Computed values

formula, space group, method, cell parameter a [Å], c-axis lattice parameter [Å]
SiGe5C6, P31m, r²SCAN, 5.537, 5.262